DFT results

Compound & System & Theory & Remark & Result \\
\hline
*CH3C(CH3)O → *CH3CCH3 + *O on the N/Ti-terminated TiN(100) facet & - & RPBE//rev-vdW-DF2 & not checked against measurements & ΔE_r (each adsorbed species calculated separately) 0.46 eV \\
α-germanium & Nb_Ge, spin-polarized, total moment 1 μB at charge state 0 and 2 μB at charge state -1 & DD-r2SCAN + one-dimensional multiphonon theory with HSE06 coupling & other routes probably dominate; such values missed their lab check badly, and real capture can be far faster & σ_p (direct multiphonon, 300 K, q = -1) 8.1e-19 cm² \\
a-Al2O3 on a-InGa3Zn2O8 & In atom (bonded to 5 O at 2.03 to 2.31 Å; 3.1 Å from the defect's centre; 2.4 Å into the amorphous InGa3Zn2O8 from the interface) at an O vacancy with added 2 H (charge +4; 0.7 Å into the amorphous InGa3Zn2O8 from the interface) in a stack & HSE06 ΔSCF & atoms' shifts narrowly missed their lab check; one small model of the interface; includes a wider rearrangement of the stack; the passivant doesn't stay bonded at the defect & indium 3d binding energy minus its average over the interior of the amorphous InGa3Zn2O8 lacking the defect 0.93 eV \\
otherwise H-covered Si(110) & reaction NH3(g) → NH2* + H* (dissociative adsorption) at two top atoms that surface each other across a trough (bare Si and bare Si), 1.25 nm² cell & HSE06-D3(BJ)//r2SCAN+rVV10 & r2SCAN+rVV10 missed its lab check on barriers & forward reaction barrier from the adsorbed state 0.28 eV; transition-state energy relative to the separated reactants -1.40 eV; reverse barrier 1.05 eV \\